| crystal | symmetry | case | functional | result |
|---|---|---|---|---|
| ZnGa2O4 | I41/amd | - | GGA-PBEsol | lattice constant a 5.906 Å; lattice constant c 8.350 Å |
| HfNF | F-43m | Y substituting for Hf, 1 in 16 | GGA-PBEsol | lattice constant a 5.147 Å; mean distance from the doped site to its 8 nearest neighbours 2.311 Å; change in volume per atom 1.224 % |
| monoclinic TiTa₂NbC₄ | P2/m | - | GGA-PBEsol | lattice constant a 5.398 Å; lattice constant b 3.121 Å; lattice constant c 5.404 Å |
| monoclinic SrHfZn₄Sb₄ | P2/m | - | GGA-PBEsol | lattice constant a 6.766 Å; lattice constant b 4.774 Å; lattice constant c 7.153 Å; density 7.296 g/cm³; mean distance to the nearest neighbour 2.765 Å; β of the conventional cell 91.93 ° |